First-principles data

Experimentally, Zr (α (hcp), P63/mmc) has a mean surface energy of 1.9 J/m². With r2SCAN, we obtain for the (0001) surface of ω-zirconium (#191) (5.2 Å thick film) (remark: doubtful: it includes the strain energy of another functional's geometry) a surface energy of 2.25 J/m².
With PBEsol, we obtain for the (11-20) surface of trigonal HgZnS2 (#156) (3.9 Å thick film) a surface energy of 0.23 J/m².
With PBE, we obtain for the (010) surface of monoclinic AuCu3Sn4 (#12) (8.5 Å thick film) a surface energy of 0.74 J/m².
Calculations on the (001) surface of PdNiGeSi (P21/m) (6.0 Å film) with LDA (remark: doubtful: it includes the strain energy of another functional's geometry) yield a surface energy of 1.58 J/m².
With PBE, we obtain for the (100) surface of monoclinic NbWSi4 (#12) (8.0 Å thick film) (remark: doubtful: it includes the strain energy of another functional's geometry) a surface energy of 2.10 J/m².
With PBEsol, we obtain for the (10-11) surface of rhombohedral NiFe (#166) (8.5 Å thick film) a surface energy of 2.57 J/m².
Calculations on the (001) surface of tetragonal ZrSnO4 (#141) (3.4 Å thick film) with LAK (remark: doubtful: it includes the strain energy of another functional's geometry) yield a surface energy of 1.64 J/m².
Calculations on the (10-10) surface of SrCu4As2 (R-3m) (6.1 Å film) with PBE yield a surface energy of 0.82 J/m².
Experiment gives SiO2 (amorphous) a mean surface energy of 0.259 J/m² (296 K, heat of solution). Calculations on the (001) surface of α-cristobalite silicon(IV) oxide (#96) (8.8 Å thick film) with MACE-MPA-0 (machine-learned potential) yield a surface energy of 1.90 J/m².
Calculations on the (001) surface of tetragonal PtPd2 (#139) (11.9 Å thick film) with EAM (force field) yield a surface energy of 1.39 J/m².
With PET-OMAD-S (machine-learned potential), we obtain for the (110) surface of chalcopyrite magnesium silicon arsenide (#122) (8.4 Å thick film) a surface energy of 0.68 J/m².
Calculations on the (11-20) surface of L11 NiCu (#166) (5.0 Å thick film) with EAM (force field) yield a surface energy of 2.81 J/m².
In experiments on HfC (phase not stated), the mean surface energy is 2.13 J/m² (1723 K, multiphase equilibrium). With vdW-DF2, we obtain for the (001) surface of rock salt hafnium(IV) carbide (#225) (6.9 Å thick film) (remark: doubtful: it includes the strain energy of another functional's geometry) a surface energy of 1.54 J/m².
Calculations on the (100) surface of orthorhombic Ga5PAs2Sb2 (#44) (4.2 Å thick film) with PET-MAD-S 1.6 (machine-learned potential) yield a surface energy of 0.51 J/m².
With LDA, we obtain for the (11-20) surface of ZnSiN2 (R3m) (4.6 Å film) (remark: doubtful: it includes the strain energy of another functional's geometry) a surface energy of 1.93 J/m².
With WC, we obtain for the (10-10) surface of wurtzite aluminium arsenide (6.9 Å thick film) (remark: doubtful: it includes the strain energy of another functional's geometry) a surface energy of 0.69 J/m².
With PW91, we obtain for the (11-20) surface of wurtzite indium monoantimonide (7.0 Å thick film) (remark: doubtful: it includes the strain energy of another functional's geometry) a surface energy of 0.36 J/m².
Calculations on the (010) surface of monoclinic Li2ScBiS4 (#12) (3.8 Å thick film) with SCAN (remark: doubtful: it includes the strain energy of another functional's geometry) yield a surface energy of 0.48 J/m².
With LDA, we obtain for the (110) surface of WAs (I41md) (4.7 Å film) a surface energy of 1.37 J/m².
Calculations on the (11-20) surface of rhombohedral GaAlP2 (#160) (3.9 Å thick film) with RPBE (remark: doubtful: it includes the strain energy of another functional's geometry) yield a surface energy of 0.54 J/m².
Calculations on the (100) surface of AgCu2Sn (P21/m) (10.0 Å film) with PBEsol (remark: doubtful: it includes the strain energy of another functional's geometry) yield a surface energy of 0.91 J/m².
With PBE, we obtain for the (001) surface of orthorhombic PtSn4 (#68) (12.8 Å thick film) (remark: doubtful: it includes the strain energy of another functional's geometry) a surface energy of 0.68 J/m².
Calculations on the (11-20) surface of Cd2Zn3S5 (R3m) (3.9 Å film) with AM05 yield a surface energy of 0.33 J/m².
With AM05, we obtain for the (11-20) surface of hexagonal tungstia (#191) (8.7 Å thick film) (remark: doubtful: it includes the strain energy of another functional's geometry) a surface energy of 1.24 J/m².
With LDA, we obtain for the (010) surface of nisbite (nickel diantimonide) (12.6 Å thick film) a surface energy of 1.06 J/m².
Calculations on the (010) surface of HfTi2N3 (C2/c) (4.6 Å film) with PBE (remark: doubtful: it includes the strain energy of another functional's geometry) yield a surface energy of 2.89 J/m².
Calculations on the (001) surface of anhydrite (anhydrous calcium sulfate) (#63) (10.5 Å thick film) with r2SCAN yield a surface energy of 0.43 J/m².
With AM05, we obtain for the (010) surface of monoclinic MgSnO2 (#11) (7.0 Å thick film) (remark: doubtful: it includes the strain energy of another functional's geometry) a surface energy of 0.78 J/m².
With PBEsol, we obtain for the (100) surface of WGeSi (I4mm) (6.5 Å film) a surface energy of 2.60 J/m².
Calculations on the (001) surface of PtPdGeSi (P21/m) (18.2 Å film) with r2SCAN (remark: doubtful: it includes the strain energy of another functional's geometry) yield a surface energy of 1.08 J/m².
Calculations on the (11-20) surface of rhombohedral TiMoNH (#160) (4.4 Å thick film) with PBE yield a surface energy of 2.22 J/m².
Calculations on the (110) surface of rutile-type tungsten(IV) oxide (14.0 Å thick film) with PBEsol yield a surface energy of 1.72 J/m².